RPBE//rev-vdW-DF2 predicts that the elementary step N2O(ad) → NO(ad) + N(ad) on acac-modified Rh(111) (ligand density 1.9 nm⁻²) (1.57 nm² cell, acac: acetylacetonate) (remark: the reactant is unbound in this method, so this means little) has an activation barrier from the adsorbed reactant of 0.33 eV.
HSE gives an O substitutional on C next to a C antisite on the Si site in 4H-carborundum (4H polytype, charge +1, spin 1/2, on the hexagonal site of C and the quasi-cubic site of Si, about Cs symmetry, nucleus: Si with 4 C at 1.87 to 1.93 Å, 3.04 Å from the atom with the most spin, mean of 2 alike) (remark: the isotropic part lacks core polarization) an isotropic ²⁹Si hyperfine coupling a of -15.7 MHz and an axial ²⁹Si hyperfine coupling b (A∥ = a + 2b) of -2.16 MHz.